Simulation summary

low-density amorphous structure of InGaZnO4 at 5.24 grams per cubic centimetre, H atom (neighbours Ga at 1.62 Å (which has 4 O); nearest O at 2.50 and 2.51 Å) at interstitial H (charge -1; as H on metal; nearest metals Ga at 1.6 Å, Zn at 2.4 Å, Zn at 2.4 Å, Zn at 2.8 Å and In at 3.0 Å) by HSE06 on r²SCAN geometries (remark: such values missed their lab check, which had only other elements; a learned potential made the glass; usually not the lowest form at this charge) → electric quadrupole coupling constant C_Q of the ²H nucleus 0.061 MHz, asymmetry parameter η of the electric field gradient tensor 0.15